Computed values

Calculations on the reaction GeCl4(g) + H* → GeCl3* + HCl(g) (exchange with a surface group; the two bonds swap partners) at a surface Ge atom on H-passivated Ge(110) (A = 1.36 nm² per surface cell) with rev-vdW-DF2//r2SCAN+rVV10 (remark: not checked against measurements) yield an activation energy from the adsorbed state of 1.87 eV, an energy of the transition state above the separated reactants of 1.58 eV, a reverse barrier from the adsorbed products of 2.11 eV and an overall kinetic barrier for reaction and desorption (largest cumulative climb between any state and a later one) of 1.87 eV.
With r2SCAN+rVV10, we obtain for the etch step (*N)Si(OH)3 + H2O(g) → *NH + Si(OH)4(g) (H2O breaking the last Si-N back bond; once the site has reacted with 2 H2O) on amorphous Si$_3$N$_4$ surface terminated with 4.3 NH$_2$ and 4.3 NH per nm² (Si center with bond distances of 1.63, 1.64 and 1.64 Å to O and 1.71 Å to N before reaction, 1.71 Å bond cleaved, 1.16 nm² simulation cell) (remark: this method missed its lab check on barriers; its edge-sharing tetrahedra may be unusually reactive; one patch of a glass that a learned potential made; one site of one small amorphous model; the surface is metastable, as it has a lower form) an activation energy from the adsorbed state of 1.58 eV, a ΔE$_{TS}$ vs. isolated reactants of 0.90 eV and a reverse barrier from the adsorbed products of 1.08 eV.
Calculations on the reaction O-Sb(OEt)2* + Sb(SiMe3)3 → O-Sb(OEt)(Sb(SiMe3)2)* + SiMe3(OEt) (ligand swap with a co-reactant; following O-H* + Sb(OEt)3 → O-Sb(OEt)2* + EtOH; the grafted Sb is bonded to one O of the surface) on SiO$_2$(101) surface (α-cristobalite) bearing 4.9 OH/nm² as single silanols (A = 1.63 nm² per surface cell) with rev-vdW-DF2//r2SCAN+rVV10 (remark: not checked against measurements) yield an activation energy from the adsorbed state of 1.20 eV, an energy of the transition state above the separated reactants of 0.42 eV and a reverse barrier from the adsorbed products of 0.92 eV.